First-principles data

When an O atom (of a hydroxyl; neighbours Zn at 2.03 Å (which has 4 O), Zn at 2.09 Å (4 O), In at 2.15 Å (5 O); H at 0.980 Å; 0.98 Å from the defect) at interstitial H (charge +1; as a hydroxyl; nearest metals Zn at 2.4 Å, In at 2.5 Å, Zn at 2.8 Å, Zn at 2.9 Å and Ga at 3.2 Å) in low-density amorphous InGaZnO4 (4.75 g/cm³) is calculated with r²SCAN with a full core hole (remark: such values missed their lab check; a learned potential made the glass; includes a lasting rearrangement of the glass), the shift of the onset of the O K-edge absorption (relative to the same atom without the defect) is 1.71 eV and the shift of the centroid of the O K-edge absorption (relative to the same atom without the defect) is 0.79 eV.